DFT results

rev-vdW-DF2 predicts that SbSeCl (P3m1) has a lattice constant a of 3.995 Å, a unit cell dimension c of 6.077 Å, a volumetric mass density of 4.670 g cm⁻³ and a mean distance to the closest neighbouring atom of 2.826 Å.
MACE-MPA-0 (machine-learned potential) gives hexagonal Ti2Ge (P-62m) a ΔEf of -0.62 eV/atom.
r²SCAN predicts that monoclinic CdPb3S4 (C2/m) (remark: doubtful) has a CBM effective mass of 0.26 m_0.
GAM gives tetragonal Sr2Si3Al5 (P-4m2) (cell parameters taken from Sr2Ga3Al5) (remark: doubtful) a N(E) within ~0.2 eV of EF of 0.418 states/eV per atom.
r²SCAN predicts that Cu4SnBi (F-43m) has a N(E) within ~0.2 eV of EF of 0.309 states/eV per atom.
HSE predicts that tetragonal zinc titanium nitride (I-42d) ([001], [100] shear strain component = +3.38%) has a computed Eg^dir of 3.697 eV.
LDA predicts that monoclinic Rb2LiNaS2 (C2) has a computed Eg^dir of 1.822 eV.
SCAN+rVV10 predicts that trigonal PtSnTiSe6 (P3m1) ((0001) in-plane biaxial strain of +2.4%) has a volume per atom of 23.8 Å3/atom.
DD-r2SCANH gives PdSe2Br6 (P-1) (at 4 GPa) a computed Eg^dir of 1.954 eV.
r²SCAN gives tetragonal Ru2LaSi2N (I4/mmm) ([110] axis strained uniaxially by -1.5%) a volume per atom of 15.9 Å3/atom.
HSE gives orthorhombic AuLuSrS3 (Cmcm) a computed band gap of 2.62 eV.
SevenNet-0 (machine-learned potential) predicts that orthorhombic Pt5CoMo2 (Amm2) has a bulk modulus B of 239 GPa.
r²SCAN gives tetragonal AgCuBeSiS4 (I-4) an ε(0) of 8.5.
GGA-PBEsol gives tetragonal Zn2CdMgS4 (P-42m) a wavenumber of the lowest-lying optical phonon at the Brillouin zone centre (negative if imaginary) of 67.88 cm⁻¹, an orientationally averaged electronic relative permittivity εr,∞ of 5.612, a κl,avg (300 K) of 11.48 W/mK, a κL perpendicular to c at 300 K of 11.80 W/mK, a κL,c(300 K) of 10.83 W/mK and an isotopically pure lattice thermal conductivity κ_pure at 300 K, averaged over x, y and z of 12.09 W/mK.
r²SCAN predicts that monoclinic Ga3SiCN3 (Pm) has a wavenumber of the lowest-lying optical phonon at the Brillouin zone centre (negative if imaginary) of 147.8 cm⁻¹, an orientationally averaged electronic relative permittivity εr,∞ of 5.616 and a zero-frequency electronic refractive index (directional average) of 2.370.
HSE12 gives rhombohedral Nb3W2TiC3 (R3) a N(E) within ~0.2 eV of EF of 0.309 states/eV per atom.
GGA-PBEsol predicts that tetragonal IrYSi3 (I4mm) (remark: without LO-TO splitting) has a highest optical phonon frequency at Γ of 427 cm⁻¹.
GGA-PBEsol predicts that monoclinic Sr3Ba3O2Se4 (C2) has a volume per atom of 27.5 Å3/atom.
GGA-PBEsol predicts that trigonal BaMg2SbBi (P3m1) has an elastic stiffness coefficient c13 of 21.84 GPa, an elastic stiffness coefficient c33 of 63.99 GPa, an elastic stiffness coefficient c44 of 27.34 GPa, a Hill-averaged Poisson ratio of 0.234, a polycrystalline P-wave velocity of 3.626 km s⁻¹ and a transverse elastic wave velocity in the polycrystal of 2.137 km s⁻¹.
r²SCAN gives monoclinic Pb2CsRbAs2 (C2/m) a computed band gap of 0.00 eV.
PET-OMat-S (machine-learned potential) gives tetragonal CoZr2 (I4/mmm) (cell parameters taken from Ti2Co) (remark: without LO-TO splitting) a highest optical phonon frequency at Γ of 296 cm⁻¹.
PET-OMAD-S (machine-learned potential) gives tetragonal KCsS (P4/nmm) an elastic stiffness coefficient c44 of 6.17 GPa, a Hill-averaged Poisson ratio of 0.320, a polycrystalline P-wave velocity of 2.902 km s⁻¹, a transverse elastic wave velocity in the polycrystal of 1.492 km s⁻¹ and a θD from elastic constants of 152.7 K.
HSE gives trigonal Bi2FeBa3O9 (P-3m1) (6 GPa) a computed band gap of 0.00 eV.
r²SCAN gives orthorhombic RbCsSbF5 (Amm2) (+1.6% biaxial strain in (100), no Poisson relaxation) (remark: without LO-TO splitting) a highest optical phonon frequency at Γ of 536 cm⁻¹.